{"formula": "zinc-blende indium monophosphide", "sg": "F4̄3m", "case": "interstitial Co atom (Coᵢ)", "xc": "r2SCAN+rVV10 with HSE06 band edges", "remark": "a lower state may be missing; less sure for a partly filled d or f shell; a charge may not be stable", "(+/2+) CTL above the VBM [eV]": 0.24, "(+/2+) CTL below the CBM [eV]": 1.18}